We ran GGA-PBE on ordered Ga0.5Sc1.5BN3 (Cm) and found that its mean interatomic distance between scandium and its 4 nearest neighbouring atoms is 2.086 Å. We ran GGA-PBE on ScBi3O4Se2 (Amm2) and found that its mean interatomic distance between scandium and its 4 nearest neighbouring atoms is 2.094 Å. When CdScInSe4 (P222) is calculated with GGA-PBE, the mean interatomic distance between scandium and its 4 nearest neighbouring atoms is 2.601 Å.